Calculations on Tc on Si's site in α-quartz SiO2 [P3221] (charge +1, spin 1, about C2 symmetry, nucleus: Tc with 4 O at 1.80 Å, part of the defect and with the most spin) with r²SCAN on HSE06 geometries (remark: transition-metal guests' couplings missed their lab check; the orbital term is left out, and may be large) yield an axial ⁹⁹Tc hyperfine coupling b (A∥ = a + 2b) of -7.28 MHz.